When double perovskite IrZnLa2O6 is calculated with r2SCAN, the density is 8.32 g/cm³, the energy above competing phases is 12 meV/atom and the cohesive energy is 5.83 eV/atom.
When BeCu4Tm in R3m is calculated with r2SCAN, the density is 9.09 g/cm³, the energy above competing phases is 15 meV/atom and the states at Fermi level is 0.39 per eV per atom.
We ran r2SCAN on Sc16Ge15VO56 in R-3m and found that its density is 5.15 g/cm³, its energy above competing phases is 5 meV/atom and its cohesive energy is 6.05 eV/atom.
When lithium zinc germanate in Pc is calculated with r2SCAN, the density is 4.16 g/cm³, the energy above competing phases is -35 meV/atom and the cohesive energy is 4.53 eV/atom.
When TaSiAs in P4/nmm is calculated with r2SCAN+rVV10, the density is 9.84 g/cm³, the energy above competing phases is -50 meV/atom, the cohesive energy is 5.98 eV/atom and the states at Fermi level is 0.24 per eV per atom.
When BaBiO3 in R3 is calculated with r2SCAN, the density is 7.20 g/cm³, the energy above competing phases is 90 meV/atom and the cohesive energy is 4.45 eV/atom. Experimentally, BaBiO3 (orthorhombic) has a density of 7.88 g/cm³.
When PdGa24B7N32 in P1 is calculated with r2SCAN, the density is 5.81 g/cm³, the energy above competing phases is 266 meV/atom and the cohesive energy is 4.73 eV/atom.
When ScBiSe3 in Pnma is calculated with r2SCAN, the density is 5.99 g/cm³, the energy above competing phases is 16 meV/atom and the cohesive energy is 3.96 eV/atom.
We ran r2SCAN+rVV10 on Cd5TeSe4 in I-4 and found that its density is 5.65 g/cm³, its energy above competing phases is 5 meV/atom and its cohesive energy is 2.68 eV/atom.
We ran r2SCAN+rVV10 on Bi4Te5S in Cm and found that its density is 7.44 g/cm³, its energy above competing phases is 28 meV/atom and its cohesive energy is 2.85 eV/atom.
We ran r2SCAN on RhFe7 in Im-3m and found that its density is 8.43 g/cm³, its energy above competing phases is 7 meV/atom, its cohesive energy is 4.84 eV/atom and its states at Fermi level is 0.75 per eV per atom.
When Cu2ScO4 in C2/c is calculated with r2SCAN, the density is 5.67 g/cm³, the energy above competing phases is 4 meV/atom and the cohesive energy is 5.13 eV/atom.